Calculated properties

[DFT (PBEsol)] CuAg2Al (I4/mmm): softest optical mode frequency at q = 0 (negative if unstable) = 83.26 1/cm